Q: What does PET-MAD-S 1.6+D3(BJ) (machine-learned potential) give for BiIr2NbS8 (Pmn21) (ε_biax = -1% in the (001) plane)?
A: The energy relative to the unstrained cell is 2.016 meV/atom and the mean in-plane stress, positive in tension is -1.604 GPa.

Q: What does MEAM (force field) give for Mg7Li (P-6m2) (-0.5% biaxial strain in the (0001) plane)?
A: The energy relative to the unstrained cell is 0.240 meV/atom and the mean in-plane stress, positive in tension is -0.343 GPa.

Q: What does PET-OMat-S+D3(BJ) (machine-learned potential) give for Ga2AlPAs2 (Imm2) (+2.4% strain along the [001] axis, no transverse cell relaxation)?
A: The energy relative to the unstrained cell is 4.239 meV/atom and the uniaxial stress, positive in tension is 2.578 GPa.

Task: estimate the DFT (PBEsol) result for Sn2Ge3Se3Te2 (R3m) (+2.4% uniaxial strain parallel to [010]).
Answer: energy relative to the unstrained cell 2.985 meV/atom and uniaxial stress, positive in tension 1.606 GPa